At the ωB97M-V/SMD//B3LYP-D4 level, the third transition state in the aqueous cleavage of the Si-O bond of SiH(OSiH3)2-OSiH3 (a cluster model of hydrogen silsesquioxane) by HF (3 further explicit waters, etchant at 1 mol/L, associative path; at this point: Si-O breaks) shows a Wiberg bond index of the Si–O bond to the leaving group of 0.22, an intrinsic atomic orbital (IAO) charge on the Si center of 1.69 e and a leaving-oxygen IAO charge of -0.87 e.

At the r2SCAN-D4//ωB97X-D3(BJ) level, dissociative electron capture by gaseous NHBr2 to form atomic hydrogen and NBr2⁻ (a loose cluster of fragments) (remark: not checked against measurements) shows a thermodynamic energy threshold E_thr at 0 K of 0.86 eV.

At the HSE06 ΔSCF on r2SCAN+rVV10 geometries level, a surface O atom (bonded to H, and to Si of the adsorbate; donating an H bond to O; 1.1 Å below the adsorbate-free surface's top heavy atom) beside reacted SiHCl3 (split into Cl2H2OSi (with OH from the slab, with no bond to the surface) and Cl (on Al)) on amorphous Al2O3 surface at a coverage of 7.2 OH per nm² (at a coverage of 0.90/nm²) (remark: its lab check passed, but had no case like this; one small patch, and a learned potential made the glass; the surface is metastable, as it has a lower form; other products may be lower) shows an O 1s BE (vs. E_vac of the adsorbate-free surface, one-point calibration to experiment) of 537.64 eV and an O 1s binding energy shift relative to the substrate peak of 1.65 eV.

At the r2SCAN+rVV10 level, Mo2 adsorbed on CH3-terminated α-cristobalite SiO2(101) (4.9 Si-CH3/nm²) (before reaction with the surface) (remark: this method missed its lab check; rests on an intact structure that is metastable against reacting with the surface; the flat form isn't level) shows an energy of the heaped or upright form less the flat-lying form of -0.17 eV.

According to harmonic transition-state theory on r2SCAN+rVV10//rev-vdW-DF2, Ti(CH3)Cl(a) → Ti(CH3)(a) + Cl(a) on TiN(100)-N/Ti (remark: the same calculation in rev-vdW-DF2 missed its lab check on barriers) has a log10 of the rate constant of the forward reaction in s⁻¹ at 200 °C of -4.7, a log10 of the rate constant of the forward reaction in s⁻¹ at 300 °C of -1.6, a log10 of the rate constant of the forward reaction in s⁻¹ at 400 °C of 0.5 and a log10 of the site-normalized backward rate constant in s⁻¹ at unit coverages, 300 °C of 11.2.

At the r2SCAN-D4//ωB97X-D3(BJ) level, dissociative ionization of gaseous BiF by electron impact to give Bi + F⁺ + 2 e⁻ (remark: not checked against measurements) shows a thermodynamic energy threshold E_thr at 0 K of 21.50 eV.

According to rev-vdW-DF2, the Ta(CH3)* → Ta* + CH3* step on aluminum-terminated Al3Ta(110) (remark: this method missed its lab check) has an E_a from the adsorbed reactant of 0.91 eV.

At the TASK on r2SCAN+rVV10 geometries level, a shorted FeCAP made of (001)-oriented Pca21 ZrO2 and W(110) electrodes (ferroelectric thickness 8 cation layers, mismatch strain applied to the bcc W metal, abrupt junctions, one domain, P referred to centrosymmetric cubic fluorite) (remark: the same calculation in r2SCAN+rVV10 missed its lab check; includes any change in the interface's bonding) shows a change in electron Schottky barrier height on polarization reversal (P away from minus toward the electrode) of -0.16 eV.

According to rev-vdW-DF2, gaseous Cu4(C6H15SSi)4 (C6H15SSi has SMILES CC(C)(C)[Si](C)(C)[S-]) (from the crystal with space group P-1, 2 formula units per primitive cell) has a dipole moment of 2.72 D, a mean r(Cu–S) of 2.165 Å and a mean bridged Cu-Cu distance of 2.648 Å.

According to RPBE on rescaled PBEsol geometries, the [11-2]-oriented open step edge on the (111) face of cubic Al (aluminum) (space group Fm-3m) (unreconstructed, monatomic step, from vicinal (132), terrace width 5.7 Å) (remark: the same calculation in r2SCAN+rVV10 missed its lab check) has an energy to form one repeat length of step edge of 395 meV and a step formation energy β per unit length of 79.5 meV/Å.

According to r2SCAN on r2SCAN+rVV10 geometries, a surface Ir atom (bonded to 9 Ir, and to N of the adsorbate; 0.1 Å above the adsorbate-free surface's top heavy atom; one of 2 alike) beside intact adsorbed NH2 on bare (111)-oriented iridium surface (at a coverage of 0.98/nm²) has an Ir Bader charge (ground state) of 0.12 e and a QTAIM charge of Ir in the presence of the core hole, including the hole's charge of -0.03 e.

According to a collision-limit estimate on CCSD(T)//PBE0-D3(BJ) with Lindemann falloff, the gas-phase reaction CH3CH(OH)CH2NCH2 → CH3CH(CH2)OH + CH2N (remark: not checked against measurements) has an upper bound on the rate constant as log10(k/s⁻¹), 300 °C, 100 Pa N2 of -8.7.

According to LDA on r2SCAN geometries, the growth-type intrinsic stacking fault (I1) on (0001) in hexagonal InN (indium nitride) (space group P63mc) (n-type, carrier concentration 2×10²⁰ cm⁻³) (remark: not checked against measurements) has a planar fault energy of 32.7 mJ/m².

According to DD-PBE0 on r2SCAN+rVV10 geometries, orthorhombic calcium metagermanate perovskite has a calculated VBM–CBM gap of 4.48 eV.

At the LAK on r2SCAN geometries level, an O atom (bonded to 2 In and 2 Zn at 2.06 to 2.41 Å) in amorphous In-Zn oxide (In:Zn = 1:1) (defect-free, quenched sample 1) (remark: such values missed their lab check; a learned potential made the glass) shows a ¹⁷O C_Q of -1.39 MHz.

According to DD-PBE0 on HSE06 geometries, an Au_Hf center in monoclinic hafnium oxide (space group P21/c) (charge 0, spin 1/2, about C1 symmetry, nucleus: Hf with 7 O at 2.07 to 2.16 Å, 2.07 Å from the atom with the most spin) (remark: this charge is never the stable one) has a N↑ − N↓ in the atom's Voronoi cell of -0.016 electrons.

According to r2SCAN ΔSCF, an O atom (neighbours Zn at 1.91 Å (which has 4 O), In at 2.09 Å (5 O), In at 2.16 Å (6 O), Ga at 2.31 Å (4 O); 2.34 Å from the defect) at an O vacancy (charge 0; the missing O was bonded to 1 In, 1 Ga and 2 Zn; nearest metals In at 1.5 Å, Ga at 1.8 Å, Zn at 1.8 Å, Zn at 2.8 Å and Ga at 3.7 Å) in amorphous mixed oxide of indium, gallium and zinc in the atomic proportions 2:1:1 (remark: not checked against measurements; a learned potential made the glass) has an O 1s BE shift vs. mean O BE of the defect-free film of 0.02 eV.

According to RPBE, the Σ67 (776)[1-10] symmetric tilt grain boundary in bcc W (remark: not checked against measurements) has a work of separation into two free surfaces of 4.40 J/m2.

In experiments on Cu2Al3 (P-3m1), a = 4.106, c = 5.094 Å (τ3). According to RPBE, Cu2Al3 (space group P-3m1) has an a-axis lattice constant of 4.1766 Å and a lattice constant c of 5.0885 Å.

At the HSE06 on r2SCAN geometries level, an O atom (bonded to 3 In; to 4 In without the defect; 3.36 Å from the defect) at interstitial H (charge +1; as a hydroxyl; nearest metals In at 2.5 Å, In at 2.7 Å, In at 2.7 Å, Ga at 2.8 Å and Ga at 2.9 Å) in amorphous In-Ga oxide (In:Ga = 3:1) (remark: such values missed their lab check; a learned potential made the glass; includes a lasting rearrangement of the glass) shows a ¹⁷O C_Q of 7.50 MHz.

At the r2SCAN + dilute-defect thermodynamics level, tetragonal Al3V (vanadium trialuminide) (space group I4/mmm) (V-rich by 0.2 at.%, D0_22 phase) (remark: this method missed its lab check on diffusion in compounds) shows an effective activation energy of Al vacancy diffusion along the c axis at 300 °C (formation + migration) of 2.88 eV.

At the transition-state theory on HSE06-D3(BJ)//r2SCAN+rVV10 level, the reaction N-H* + MoO2Cl2 → N-MoO2Cl* + HCl at a full inhibitor layer of 1,2-ethanedithiol (bound by ethanedithiol + NH2* → C2H5S2* + NH3; 3.4 per nm²) on a-Si3N4 with an areal density of 4.3 per nm² for NH2 and 4.3 per nm² for NH (lateral cell area 1.16 nm², under 10 Pa of gas) (remark: not checked against measurements; its edge-sharing tetrahedra may be unusually reactive; one patch of a glass that a learned potential made; the reference layer relaxed to a lower form; the slab has a lower form; with estimated vibrations) shows a log10 of the net rate per site in s⁻¹ at 250 °C, for this reaction in the absence of competing ones of -6.2, a log10 of the net rate per site in s⁻¹ at 400 °C, for this reaction in the absence of competing ones of -5.0 and a log10 of the net rate per site in s⁻¹ at 550 °C, for this reaction in the absence of competing ones of -4.2.

At the r2SCAN+rVV10 level, the reaction Hf(NMe2)4 → C8H23HfN4* + H* (by C-H scission; Hf(NMe2)4 = tetrakis(dimethylamido)hafnium) at a full inhibitor layer of butanal (bound by butanal → C4H7O* + ½ H2; 3.8 per nm²), less one molecule per cell, on bare Ru(0001) (1.57 nm² cell) (remark: not checked against measurements) shows an energy of the transition state with respect to the separated reactants of -0.38 eV, a barrier height measured from the adsorbed state of 0.78 eV, a transition-state energy difference between the inhibited and uninhibited surfaces (inhibited − uninhibited, each at its best site) of 3.19 eV and a reaction energy with the products still adsorbed, referenced to the separated reactants of -1.01 eV.

At the r2SCAN+rVV10 level, the etch step (*Si)2(*SiH)SiH + H(g) → (*Si)2SiH2 + *SiH• (H• breaking the Si-Si dimer bond) on Si(100) 2×1 with both atoms of every dimer bearing one H (1.18 nm² slab cell) shows a ΔZPE of reaction (separated reactants → product) of 0.17 eV.

According to r2SCAN with HSE06 band edges, a Ti_Dy center in cubic dysprosium oxide (substitutional site 8a, coordination number 6 with O ligands, mean bond length at the site 2.28 Å) (remark: such peaks were too low in GaN; this method missed its lab check on levels) has an emission peak energy for radiative hole capture in charge state 0 of 2.88 eV.

At the scalar-relativistic LDA level, a free pair of neutral potassium and mercury atoms (lowest potential curve found, separated-atom asymptote set to zero) (remark: not checked against measurements) shows an interatomic potential energy U(r) at r = 0.3 Å of 8720.1 eV, an interatomic potential energy U(r) at r = 0.35 Å of 5868.1 eV, an interatomic potential energy U(r) at r = 0.4 Å of 4059.2 eV, an interatomic potential energy U(r) at r = 0.45 Å of 2875.8 eV, an interatomic potential energy U(r) at r = 0.5 Å of 2091.5 eV and an interatomic potential energy U(r) at r = 0.6 Å of 1183.1 eV.

According to r2SCAN+SOC, orthorhombic lithium platinum hydride (Li2PtH2) (space group Immm) (crystal structure from r²SCAN, cell edges a, b, c in order of increasing length) has an average Fermi velocity of 10.3 ×10⁵ m/s.

According to transition-state theory on r2SCAN+rVV10, the reaction Ge2H6(g) + H* → GeH3* + GeH4(g) (exchange with a surface group; the molecule's Ge atom gives one of its own H atoms to the leaving group, and takes the surface's) at a surface Ge atom next to Ge on H/Si(001)-(2×1) (in-plane supercell area 2.36 nm²) (remark: not checked against measurements) has a decadic logarithm of the rate per available site in 1/s, from the gas phase over the barrier, at 1 Torr and 400 °C of -6.6, a decadic logarithm of the rate per available site in 1/s, from the gas phase over the barrier, at 1 Torr and 600 °C of -4.2, a decadic logarithm of the rate per available site in 1/s, from the gas phase over the barrier, at 1 Torr and 800 °C of -2.7, a decadic logarithm of the rate per available site in 1/s, from the gas phase over the barrier, at 1 Torr and 1000 °C of -1.7, a common logarithm of the rate constant in s⁻¹ for the adsorbed reactant to cross the barrier at 400 °C of 2.2 and a common logarithm of the rate constant in s⁻¹ for the adsorbed reactant to cross the barrier at 600 °C of 4.8.

According to r²SCAN, an O atom (bonded to 1 In and 2 Zn; 3.59 Å from the defect) at interstitial H (charge +1; as a hydroxyl; nearest metals Ga at 2.4 Å, Zn at 2.6 Å, In at 2.6 Å, Ga at 3.1 Å and Ga at 3.5 Å) in amorphous In-Ga-Zn oxide (In:Ga:Zn = 1:1:4) (remark: not checked against measurements; a learned potential made the glass; without the cell's charged background, about 0.2 eV higher per unit of positive charge; with the core hole its sign may differ) has an initial-state O 1s binding energy relative to the average for oxygen in the defect-free film of -0.54 eV and an initial-state oxygen 1s core-electron binding energy minus that of the same atom without the defect of 0.01 eV.

According to scalar-relativistic LDA, a free pair of neutral lithium and calcium atoms (lowest-energy spin-unrestricted solution found) (remark: unlike r2SCAN's) has a number of unpaired electrons (n_α − n_β) at r = 1.6 Å of 1.

At the HSE06 ΔSCF on r2SCAN geometries level, the O_Se–H_i pair in 2H-tungsten diselenide (space group P63/mmc) (2H polytype, at the measured lattice, charge +1, atom: Se with 3 W at 2.52 Å and 1 O at 2.86 Å, 2.9 Å from the defect) (remark: such values missed their lab check, which had only other elements) shows a Se 3d XPS chemical shift relative to the defect-free host of 0.45 eV.

At the r2SCAN-D4//ωB97X-D3(BJ) level, the gas-phase protolysis Co(tmeda)Cl2 + HI → Co(tmeda)ClI + HCl (tmeda: tetramethylethylenediamine) (remark: the same calculation in ωB97M-V missed its lab check on activation energies) shows a H(TS) − H(separated reactants) at 298 K on the quartet path of -10.5 kJ mol⁻¹.